DFT results

ωB97X-V gives the first-order saddle point along the gas-phase silylation pathway from WOCl4 + SiH2Cl2 to WO(SiHCl2)Cl3 + HCl (on the singlet potential energy surface) an imaginary-mode wavenumber (magnitude) of 967 1/cm, an internuclear distance R(W–H) of the additional bond between the two reactant fragments of 1.99 Å, a W-H Mayer bond order (extra bond between the reactants) of 0.20 and an overall charge on the first reactant's atoms by Hirshfeld (stockholder) partitioning of -0.06 e.

ωB97X-D3(BJ) predicts that the transition state for the gas-phase ligand-exchange reaction Si(OCH3)4 + SiH2Cl2 → SiCl(OCH3)3 + SiH2ClOCH3 (on the singlet potential energy surface) has an imaginary-mode wavenumber (magnitude) of 67 1/cm and an overall charge on the first reactant's atoms by Hirshfeld (stockholder) partitioning of 0.07 e.

ωB97X-D3(BJ) gives the first-order saddle point along the gas-phase silylation pathway from BCl3 + SiH2Cl2 to BCl2SiHCl2 + HCl (on the singlet potential energy surface) an imaginary-mode wavenumber (magnitude) of 918 1/cm, an internuclear distance R(B–H) of the additional bond between the two reactant fragments of 1.45 Å, a B-H Mayer bond order (extra bond between the reactants) of 0.21 and an overall charge on the first reactant's atoms by Hirshfeld (stockholder) partitioning of -0.12 e.

ωB97X-D3(BJ) gives the transition state of the gas-phase oxygen transfer VOCl3 + CO → VCl3 + CO2 (singlet path) (remark: spin-contaminated) an imaginary-mode wavenumber (magnitude) of 873 1/cm, an internuclear distance R(V–C) of the additional bond between the two reactant fragments of 3.00 Å, a V-C Mayer bond order (extra bond between the reactants) of 0.13, an overall charge on the first reactant's atoms by Hirshfeld (stockholder) partitioning of -0.10 e and a magnitude of the net spin population on the first reactant's atoms of 0.41.